Relaxed structures from a DFT study of these cases:
- HfCl4 adsorbed on a full inhibitor layer of CF3C2H4SH (bound by CF3C2H4SH → C3H4SF3* + ½ H2; 5.7 per nm²) on bare Ru(0001)
- the reaction [C3H4F3S]* + HfCl4 → Cl* + [C3H4F3S]HfCl3 at a full inhibitor layer of CF3C2H4SH (bound by CF3C2H4SH → C3H4SF3* + ½ H2; 5.7 per nm²) on bare Ru(0001)
- the reaction HfCl4 → HfCl3* + Cl* at a full inhibitor layer of CF3C2H4SH (bound by CF3C2H4SH → C3H4SF3* + ½ H2; 5.7 per nm²) on bare Ru(0001)
- HfCl4 adsorbed on a full inhibitor layer of CF3C2H4SH (bound by CF3C2H4SH → C3H4SF3* + ½ H2; 5.7 per nm²), less one molecule per cell, on bare Ru(0001)
- the reaction [C3H4F3S]* + HfCl4 → Cl* + [C3H4F3S]HfCl3 at a full inhibitor layer of CF3C2H4SH (bound by CF3C2H4SH → C3H4SF3* + ½ H2; 5.7 per nm²), less one molecule per cell, on bare Ru(0001)
- the reaction HfCl4 → HfCl3* + Cl* at a full inhibitor layer of CF3C2H4SH (bound by CF3C2H4SH → C3H4SF3* + ½ H2; 5.7 per nm²), less one molecule per cell, on bare Ru(0001)

They can include metastable forms and reference structures, such as a clean host or a free molecule. Learned potentials proposed many of the starting structures, and made any amorphous part.

A slab (C24F24H32Ru100S8), relaxed in r2SCAN+rVV10 with the first 50 atoms held:
188
Lattice="13.485 0 0 -6.7425 11.6784 0 0 0 27.5" pbc="T T F"
Ru 0 1.557 6
Ru 2.697 1.557 6
Ru 5.394 1.557 6
Ru 8.091 1.557 6
Ru 10.788 1.557 6
Ru -1.349 3.893 6
Ru 1.348 3.893 6
Ru 4.045 3.893 6
Ru 6.742 3.893 6
Ru 9.439 3.893 6
Ru -2.697 6.229 6
Ru 0 6.229 6
Ru 2.697 6.229 6
Ru 5.394 6.229 6
Ru 8.091 6.229 6
Ru -4.046 8.564 6
Ru -1.349 8.564 6
Ru 1.348 8.564 6
Ru 4.045 8.564 6
Ru 6.742 8.564 6
Ru -5.394 10.9 6
Ru -2.697 10.9 6
Ru 0 10.9 6
Ru 2.697 10.9 6
Ru 5.394 10.9 6
Ru 1.348 0.779 8.126
Ru 4.045 0.779 8.126
Ru 6.742 0.779 8.126
Ru 9.439 0.779 8.126
Ru 12.136 0.779 8.126
Ru 0 3.114 8.126
Ru 2.697 3.114 8.126
Ru 5.394 3.114 8.126
Ru 8.091 3.114 8.126
Ru 10.788 3.114 8.126
Ru -1.349 5.45 8.126
Ru 1.348 5.45 8.126
Ru 4.045 5.45 8.126
Ru 6.742 5.45 8.126
Ru 9.439 5.45 8.126
Ru -2.697 7.786 8.126
Ru 0 7.786 8.126
Ru 2.697 7.786 8.126
Ru 5.394 7.786 8.126
Ru 8.091 7.786 8.126
Ru -4.046 10.121 8.126
Ru -1.349 10.121 8.126
Ru 1.348 10.121 8.126
Ru 4.045 10.121 8.126
Ru 6.742 10.121 8.126
Ru 0.002 1.569 10.234
Ru 2.705 1.562 10.246
Ru 5.391 1.561 10.228
Ru 8.092 1.554 10.246
Ru 10.799 1.562 10.248
Ru -1.348 3.896 10.241
Ru 4.04 3.886 10.245
Ru 6.745 3.885 10.243
Ru 9.438 3.896 10.232
Ru 2.694 6.224 10.236
Ru 5.39 6.232 10.247
Ru 8.101 6.229 10.249
Ru -4.034 8.55 10.246
Ru 1.36 8.572 10.23
Ru 6.752 8.558 10.234
Ru -5.399 10.892 10.241
Ru 0.017 10.897 10.245
Ru 5.4 10.908 10.241
Ru 1.342 3.881 10.257
Ru -2.69 6.23 10.255
Ru -0.008 6.23 10.262
Ru -1.336 8.568 10.286
Ru 4.048 8.56 10.255
Ru -2.691 10.898 10.253
Ru 2.668 10.879 10.285
Ru 1.355 0.77 12.303
Ru 4.009 0.767 12.295
Ru 6.721 0.79 12.289
Ru 9.478 0.79 12.314
Ru 12.119 0.769 12.289
Ru 2.64 3.138 12.347
Ru 5.399 3.093 12.32
Ru 8.088 3.094 12.315
Ru 10.809 3.129 12.313
Ru 1.338 5.434 12.275
Ru 6.704 5.422 12.289
Ru -1.332 5.48 12.292
Ru 4.04 5.465 12.322
Ru 9.448 5.481 12.345
Ru -2.691 7.759 12.307
Ru 2.737 7.758 12.3
Ru 5.387 7.784 12.328
Ru 8.133 7.772 12.332
Ru -3.988 10.1 12.318
Ru -1.371 10.098 12.312
Ru 4.086 10.146 12.32
Ru 6.745 10.106 12.295
Ru 0.011 3.132 12.356
Ru -0.05 7.751 12.354
Ru 1.331 10.155 12.553
S 9.433 3.866 14.005
S 5.38 4.665 14.048
S 1.494 8.395 14.046
S 6.805 8.591 14.025
S -4.049 11.63 14.085
S 0.063 11.271 14.209
S 4.107 11.674 14.154
S 1.335 3.097 14.326
H 0.91 5.506 14.602
C 1.313 4.707 15.24
H 12.331 1.571 15.257
H 6.194 11.595 15.337
H 7.72 1.485 15.362
C 12.054 0.541 15.484
H 3.871 1.494 15.483
H 2.358 4.939 15.452
C 7.667 0.432 15.636
C 3.558 0.461 15.638
H 3.891 7.694 15.6
H 8.68 0.033 15.65
H 2.567 9.786 15.661
H -2.307 11.491 15.679
C 9.594 3.635 15.825
H 6.947 4.662 15.812
C 5.911 4.999 15.77
C 2.067 8.822 15.758
C 7.12 8.943 15.808
H 7.528 9.953 15.827
H 10.162 2.712 15.936
H -2.243 5.017 15.937
H 5.888 6.084 15.878
H -4.409 8.05 15.971
H 8.6 3.481 16.246
H 7.745 6.921 16.226
H 2.53 6.78 16.256
C 3.015 7.754 16.255
H 6.151 8.942 16.309
H -0.288 3.82 16.41
H 9.693 5.717 16.393
C 8.082 7.942 16.412
H 1.179 8.92 16.385
H 4.789 3.297 16.518
C 0.462 4.607 16.508
C 10.301 4.815 16.453
H -0.063 5.546 16.702
C 2.645 0.297 16.833
H 1.861 1.051 16.828
C 5.042 4.318 16.809
H -4.567 10.994 16.836
C 6.935 0.207 16.947
C 11.431 0.381 16.856
H 4.116 4.865 16.968
H -0.254 10.889 16.998
H 4.176 11.105 16.951
H 6.135 0.932 17.088
H 10.703 1.162 17.065
F 2.076 3.238 17.572
C 1.268 4.307 17.745
C 3.48 8.002 17.668
F 4.208 9.14 17.768
F -0.232 1.517 17.862
C 10.594 4.552 17.911
C 8.195 8.098 17.912
F 6.528 11.033 17.939
C 12.451 0.432 17.964
C 7.86 0.317 18.133
C 3.391 0.395 18.138
F 8.621 1.436 18.088
F 6.695 3.244 18.099
F 11.312 3.414 18.064
C 5.769 4.236 18.132
F 2.084 5.345 18.061
F 4.281 7.008 18.093
F 4.142 1.522 18.212
F 1.983 10.953 18.173
F -4.701 9.262 18.255
F -2.492 11.04 18.296
F 6.445 5.368 18.41
F 8.941 7.112 18.438
F -2.171 5.547 18.453
F 2.463 8.107 18.53
F 6.997 8.07 18.511
F 9.475 4.404 18.63
F 0.504 4.077 18.809
F 4.946 3.992 19.15
F 2.564 0.397 19.185
F 11.873 0.466 19.165
F 7.194 0.328 19.288

A slab (C21ClF21H28Ru100S7), relaxed in r2SCAN+rVV10 with the first 50 atoms held:
178
Lattice="13.485 0 0 -6.7425 11.6784 0 0 0 30" pbc="T T F"
Ru 0 1.557 6
Ru 2.697 1.557 6
Ru 5.394 1.557 6
Ru 8.091 1.557 6
Ru 10.788 1.557 6
Ru -1.349 3.893 6
Ru 1.348 3.893 6
Ru 4.045 3.893 6
Ru 6.742 3.893 6
Ru 9.439 3.893 6
Ru -2.697 6.229 6
Ru 0 6.229 6
Ru 2.697 6.229 6
Ru 5.394 6.229 6
Ru 8.091 6.229 6
Ru -4.046 8.564 6
Ru -1.349 8.564 6
Ru 1.348 8.564 6
Ru 4.045 8.564 6
Ru 6.742 8.564 6
Ru -5.394 10.9 6
Ru -2.697 10.9 6
Ru 0 10.9 6
Ru 2.697 10.9 6
Ru 5.394 10.9 6
Ru 1.348 0.779 8.126
Ru 4.045 0.779 8.126
Ru 6.742 0.779 8.126
Ru 9.439 0.779 8.126
Ru 12.136 0.779 8.126
Ru 0 3.114 8.126
Ru 2.697 3.114 8.126
Ru 5.394 3.114 8.126
Ru 8.091 3.114 8.126
Ru 10.788 3.114 8.126
Ru -1.349 5.45 8.126
Ru 1.348 5.45 8.126
Ru 4.045 5.45 8.126
Ru 6.742 5.45 8.126
Ru 9.439 5.45 8.126
Ru -2.697 7.786 8.126
Ru 0 7.786 8.126
Ru 2.697 7.786 8.126
Ru 5.394 7.786 8.126
Ru 8.091 7.786 8.126
Ru -4.046 10.121 8.126
Ru -1.349 10.121 8.126
Ru 1.348 10.121 8.126
Ru 4.045 10.121 8.126
Ru 6.742 10.121 8.126
Ru 0.001 1.569 10.25
Ru 2.702 1.558 10.24
Ru 5.4 1.552 10.235
Ru 1.349 3.897 10.24
Ru 6.738 3.887 10.249
Ru 9.437 3.893 10.236
Ru 0.004 6.233 10.236
Ru 8.098 6.225 10.234
Ru 6.742 8.563 10.242
Ru -2.695 10.901 10.249
Ru 0.003 10.899 10.236
Ru 5.395 10.907 10.249
Ru 8.088 1.554 10.273
Ru 10.801 1.556 10.25
Ru -1.336 3.89 10.262
Ru 4.04 3.882 10.251
Ru -2.706 6.226 10.252
Ru 2.691 6.237 10.258
Ru 5.4 6.24 10.258
Ru -4.045 8.563 10.259
Ru -1.35 8.571 10.252
Ru 1.365 8.56 10.254
Ru 4.045 8.553 10.256
Ru -5.408 10.901 10.255
Ru 2.695 10.887 10.251
Ru 1.357 0.776 12.321
Ru 4.008 0.794 12.297
Ru 6.734 0.799 12.336
Ru 9.446 0.769 12.307
Ru 12.139 0.769 12.338
Ru -0.017 3.101 12.323
Ru 2.679 3.13 12.323
Ru 5.404 3.112 12.324
Ru 8.089 3.1 12.331
Ru 10.802 3.121 12.307
Ru 6.708 5.426 12.297
Ru -1.346 5.48 12.282
Ru 1.354 5.459 12.31
Ru 4.043 5.493 12.309
Ru 9.427 5.461 12.322
Ru -2.69 7.775 12.302
Ru 0.007 7.755 12.296
Ru 2.698 7.803 12.301
Ru 5.367 7.796 12.334
Ru 8.101 7.768 12.303
Ru -4.018 10.119 12.31
Ru -1.356 10.113 12.313
Ru 1.349 10.097 12.326
Ru 4.027 10.13 12.333
Ru 6.749 10.095 12.324
S 9.48 3.863 14.031
S 0.018 10.89 14.031
S 2.701 0.123 14.101
S 1.489 4.031 14.123
S 5.485 4.596 14.111
S 6.958 8.595 14.116
S 4.179 11.606 14.137
Cl -1.362 7.003 14.268
H 2.889 5.598 15.24
H 9.219 7.139 15.16
H 11.705 2.57 15.307
H -4.795 9.641 15.341
H 5.813 10.437 15.368
H 3.034 2.03 15.458
H 6.924 3.373 15.55
C 2.194 4.856 15.634
C 7.997 8.853 15.637
C 3.12 0.967 15.687
C 6.454 4.35 15.668
H 7.224 5.12 15.662
C 4.975 11.042 15.711
H 1.627 11.235 15.698
C 9.841 3.526 15.817
H -1.608 4.258 15.781
C 0.653 10.747 15.751
H 4.165 0.727 15.88
H 0.338 5.949 15.858
H 0.791 9.679 15.928
C 11.334 3.335 15.997
C 8.738 7.594 16.034
H 3.399 9.584 15.963
H 9.284 2.62 16.065
H 12.091 0.251 16.22
H 2.742 4.1 16.191
H 9.456 4.363 16.402
H 7.344 9.204 16.434
H 6.289 0.752 16.549
C 1.107 5.491 16.482
H 8.066 6.865 16.491
H 1.166 0.733 16.591
F 2.143 7.611 16.564
F -2.779 8.804 16.586
C 4.004 10.257 16.574
C 2.215 0.544 16.828
C -0.234 11.389 16.798
H 4.825 3.645 16.917
C 5.59 4.426 16.911
H -1.172 10.844 16.917
H 5.093 5.394 17.001
C -3.671 7.89 17.045
F 5.247 8.285 17.023
H 0.638 4.762 17.144
H 3.343 10.926 17.125
H -4.409 11.162 17.06
C 1.673 6.594 17.335
C 11.678 2.908 17.399
F -2.973 6.781 17.356
F -0.491 2.594 17.495
C 4.709 9.396 17.593
F 10.992 1.807 17.777
F 2.366 2.64 17.932
F 8.331 0.481 18.094
C 2.544 1.305 18.088
F 7.062 3.029 18.124
C 6.432 4.225 18.146
F 2.707 6.175 18.09
C 0.466 11.397 18.138
F 7.4 5.167 18.245
F 0.752 7.118 18.153
F -4.172 8.388 18.19
F 5.732 10.049 18.19
F -2.055 3.863 18.305
F 3.835 1.136 18.446
F 0.851 10.161 18.505
F 3.88 8.98 18.554
F 6.432 0.211 19.106
F 1.783 0.92 19.115
F 5.703 4.277 19.263
